Computed values

formula, space group, case, functional, remark, result
Ca2RuAgO6, R3, "neutral Ru vacancy, 40-atom cell", vdW-DF-cx, -, net spin moment of the cell 1.926 μB; largest spin moment on one atom 0.361 μB
WCoNi2Si5, P3m1, -, EV93, -, computed band gap 0.00 eV
CuInBrI3, P1, "selenium replacing iodine (Se(I)) (site 3 of 3), 1-in-15 replacement", r²SCAN, -, net spin moment of the cell 1 μB; largest spin moment on one atom 0.312 μB
In6Ga2As5Sb3, Cm, "phosphorus replacing antimony (P(Sb)) (site 2 of 3), 1-in-6 replacement", r2SCAN+SOC, doubtful: it includes the strain energy of another functional's geometry, substitution energy -0.03 eV
InAl7P4As4, Pm, "neutral antisite arsenic on the phosphorus sublattice (As(P)) (site 4 of 4), supercell size: 32 atoms", r²SCAN, -, mean outward shift of the defect site's first shell of neighbours 0.051 Å; largest shift of a host atom 0.061 Å
LiCl (11-20), P6_3/mmc, film thickness 10.6 Å, rMGGAC, -, electron affinity 0.88 eV
Nb2Co2In (101), P4/mbm, film thickness 5.6 Å, BLYP, -, density of states within about 0.2 eV of the Fermi level 0.901 states/eV per atom
D019 WCo3, P63/mmc, "Ir substituting for W, 1 in 6", SevenNet-l3i5 (machine-learned potential), -, substitution energy 0.73 eV
Hf4ZrC2N3, I4mm, "neutral nitrogen vacancy defect (Vac(N)) (site 3 of 3), supercell size: 50 atoms", HSE, -, density of states within about 0.4 eV of the Fermi level 0.206 states/eV per atom
211 MAX phase Nb2AlC, -, "fluorine replacing carbon (F(C)), 1-in-8 replacement", PET-MAD-S 1.6 (machine-learned potential), -, substitution energy 0.30 eV
Au4In5Sn3, Fmm2, "neutral gold vacancy defect (Vac(Au)), supercell size: 24 atoms", LDA, doubtful, density of states within about 0.4 eV of the Fermi level 0.370 states/eV per atom
AgZn2AlSe4 (100), I-42m, film thickness 14.4 Å, PBEsol+D3(BJ), -, ionization potential 5.74 eV
δ′-SrSiO3, -, "selenium replacing oxygen (Se(O)) (site 3 of 6), 1-in-24 replacement", r²SCAN, -, substitution energy 5.24 eV
LaY3Bi2AsTe, C2/m, -, HSEsol, -, computed band gap 0.00 eV
InMnVF6 (11-20), P312, film thickness 8.2 Å, r²SCAN, -, net moment 0.78 μB per atom
BaSrPt2Ga2, P-3m1, -, HSE, -, density of states within about 0.2 eV of the Fermi level 0.457 states/eV per atom